DFT results

Compound  Space group  System  Theory  Principal component of A(¹⁷O) with the smallest absolute value [MHz]  ¹⁷O HFC principal value Aii (second largest in magnitude) [MHz]  Largest-magnitude principal value of the ¹⁷O hyperfine tensor [MHz]  Core contribution to the ¹⁷O Fermi contact term [MHz]
ordered Hf₀.₅Zr₀.₅O₂  No. 7  Ti-for-Hf substitution paired with a F-for-O substitution, polar orthorhombic phase, Hf and Zr in alternate (001) planes, charge +2, spin 1/2, on the O site with 1 Hf and 2 Zr at a mean 2.11 Å, about C1 symmetry, nucleus: O with 1 Ti at 1.88 Å, 1 Zr at 2.28 Å and 1 Hf at 2.53 Å, 2.22 Å from the atom with the most spin  hybrid DFT (HSE06)  11.6  12.3  -179  56.2
bixbyite In₂O₃  -  N-for-O substitution paired with a Mg-for-In substitution, charge +1, spin 1/2, on the In site with 6 O at a mean 2.19 Å, about C1 symmetry, nucleus: O with 1 N at 1.37 Å and 1 Mg at 2.12 Å, 1.37 Å from the atom with the most spin  hybrid DFT (HSE06)  15.0  18.7  -109  34.2